DFT results

With rev-vdW-DF2, we obtain for Sc(acac)3 adsorbed on Al/Sc-terminated Al3Sc(111) precovered with 10.3 Sc per nm² (2.03 nm² cell, acac: acetylacetonate) (remark: the surface itself rearranges; it may split as it lands) a shortest Sc_ads–Sc_surf distance of 2.94 angstrom, a shortest C–Sc bond length between adsorbate and surface of 2.15 angstrom, a shortest O–Sc bond length between adsorbate and surface of 2.11 angstrom, a shortest H–Sc bond length between adsorbate and surface of 2.11 angstrom, a length of the longest C-C bond within the adsorbed species of 1.56 angstrom and a longest Sc–O bond in the adsorbed species of 2.21 angstrom.